{"formula": "cubic tantalum(III) nitride", "sg": "Fm-3m", "case": "free-standing 1.02 nm diameter [110] nanowire, 24 atoms per unit cell, composition Ta12N12, competing magnetic state with local moments up to 0.43 μ_B summing to 0.01 μ_B", "xc": "r²SCAN", "remark": "not checked against measurements; magnetic here, unlike the bulk, perhaps spuriously; another spin state competes", "ballistic conductance per cross-sectional area (300 K, current along the wire) [×10¹⁵ S/m²]": 0.356}